Calculated properties

At the GGA-PBE level, a (010)-oriented surface of Cd3Zn2Se4Te (Cm) (8.6-Å-thick slab) shows an average nearest-neighbour interatomic distance of 2.544 angstrom, a slab thickness between the outermost nuclei of 7.116 angstrom and a shortest nearest-neighbor distance of 2.422 angstrom.
According to GGA-PBEsol, a (110)-oriented surface of LiMg2Pt (Fm-3m) (4.5-Å-thick slab) has an average nearest-neighbour interatomic distance of 2.651 angstrom, a slab thickness between the outermost nuclei of 2.476 angstrom and a shortest nearest-neighbor distance of 2.602 angstrom.
At the GGA-PBE level, a (100)-oriented surface of Hf2VC3 (C2/m) (20.3-Å-thick slab) shows an average nearest-neighbour interatomic distance of 2.170 angstrom, a slab thickness between the outermost nuclei of 18.14 angstrom and a shortest nearest-neighbor distance of 1.958 angstrom.
According to GGA-PBEsol, a (110)-oriented surface of ordered In0.5Ga0.5Se (P4/mmm) (8.5-Å-thick slab) has an average nearest-neighbour interatomic distance of 2.786 angstrom, a slab thickness between the outermost nuclei of 5.901 angstrom and a shortest nearest-neighbor distance of 2.713 angstrom.